Computed values

At the RPBE//r2SCAN+rVV10 level, the reaction La(THF)* + 3 F* → La vacancy + LaF3(THF)(g) at a top La atom (originally bonded to 9 F) on LaF3(0001) (1.33 nm² cell) (remark: not checked against measurements) shows an E$_{des}$ of the etch product of 2.43 eV.